Cu2P (Fm-3m), (111) face, 15.6 Å film by r2SCAN+D3(BJ) → surface energy 1.19 J/m²
V7Co6 (R-3m) by MACE-MPA-0 (machine-learned potential) → bulk modulus B0 188 GPa